Simulation summary

[PET-MAD-S 1.6 (machine-learned potential)] Si₅C₄Ge in I4̄: lowest zone-center optical phonon frequency (negative if imaginary) = 245.7 1/cm, directionally averaged lattice thermal conductivity κL at room temperature = 124.7 W/m·K, phonon thermal conductivity perpendicular to the c-axis at room temperature = 128.6 W/m·K, c-axis lattice thermal conductivity at room temperature = 116.8 W/m·K, mean κ_lat of the monoisotopic crystal at room temperature = 148.3 W/m·K
[DFT (LDA)] HgHf2Ti in P4/mmm: lowest zone-center optical phonon frequency (negative if imaginary) = 82.50 1/cm
[DFT (LDA)] Ge₃C in Imm2: lowest zone-center optical phonon frequency (negative if imaginary) = 24.44 1/cm
[PET-OMat-S (machine-learned potential)] L12 AuNi₃: lowest zone-center optical phonon frequency (negative if imaginary) = 134.9 1/cm